{"formula": "Fe2RuSi", "sg": "P4mm, #99", "xc": "r²SCAN", "d_NN(Fe–Si) [Å]": 2.45, "Fe–Fe nearest-neighbor distance [Å]": 2.46, "d_NN(Ru–Si) [Å]": 2.48}
{"formula": "La6Rh2IrPt", "sg": "R3, #146", "xc": "r²SCAN", "d_NN(La–Ir) [Å]": 2.88, "d_NN(La–Rh) [Å]": 2.90, "d_NN(La–Pt) [Å]": 2.96}